CeCrBO<sub>5</sub> in #15 by r2SCAN+U => E above hull 91 meV per atom, ρ 5.69 g/cm^3
Y<sub>4</sub>ZrN<sub>5</sub> in #87 by r2SCAN meta-GGA => bandwidth of hyperbolic dispersion 0.00 eV, avg. Im ε<sub>inter</sub> for λ from 800 to 2500 nm 2.2